BiCuSe2 (R-3m) | DFT-r2SCAN | effective mass of electrons: 0.23 m₀
orthorhombic perovskite bismuth indate (Pna21) | DFT-r2SCAN | effective mass of electrons: 1.20 m₀
Tl2SrO2 (P-3m1) | DFT-r2SCAN | effective mass of electrons: 0.30 m₀
SnGe2O6 (C2/m) | DFT-r2SCAN | effective mass of electrons: 0.28 m₀
Ca2ZnN2 (I4/mmm) | DFT-r2SCAN | effective mass of electrons: 1.24 m₀
Tl2Al2Sb2O7 (P-3m1) | DFT-r2SCAN | effective mass of electrons: 0.57 m₀
HgAsO3 (P63/mcm) | r2SCAN+rVV10 | effective mass of electrons: 0.22 m₀
Bi3SbBrCl3 (C2/m) | r2SCAN+rVV10 | effective mass of electrons: 0.27 m₀
LuInGa2O6 (Ibca) | DFT-r2SCAN | effective mass of electrons: 0.30 m₀
Tl4Nb2O7 (P-3m1) | DFT-r2SCAN | effective mass of electrons: 0.48 m₀
AgScSe2 (R-3m) | DFT-r2SCAN | effective mass of electrons: 1.24 m₀
MgSnSb2Br4 (P3m1) | DFT-r2SCAN | effective mass of electrons: 0.72 m₀